Task: estimate the DFT (PBE) result for Cu2LaO4 in I41/a, tetragonal.
Answer: density ρ 6.33 g/cm³, energy above the lowest-energy combination of other phases -12 meV per atom, cohesion energy 5.02 eV atom⁻¹ and total density of states (TDOS) at E_F 0.13 per eV per atom

Q: What does r2SCAN+rVV10 give for Ba2Pt in R-3m?
A: The density ρ is 5.86 g/cm³, the energy above the lowest-energy combination of other phases is -19 meV per atom, the cohesion energy is 4.19 eV atom⁻¹ and the total density of states (TDOS) at E_F is 0.44 per eV per atom.